First-principles data

## amorphous phase of In-Ga-Zn-O with 2:1:1 cation stoichiometry, O atom (bonded to 1 Ga and 2 Zn at 1.84 to 1.89 Å), defect-free, melt-quenched sample 6
HSE06 on r2SCAN geometries results
remark: such values missed their lab check; a learned potential made the glass
¹⁷O quadrupole coupling constant (C_Q): 5.80 MHz

## non-crystalline Al₂O₃ with 7.2 surface OH groups per square nanometer, reaction OH* + EtSH → SEt* + H2O (EtSH = ethanethiol), slab cell with a surface area of 1.11 nm²
optB88-vdW//r2SCAN+rVV10 results
remark: not checked against measurements; one patch of a glass that a learned potential made; other bonds change too; the slab has a lower form
final-state energy with products adsorbed, relative to reactants at infinite separation: -0.09 eV
net reaction energy with reactants and products at infinite separation: 0.94 eV
by-product desorption energy: 1.03 eV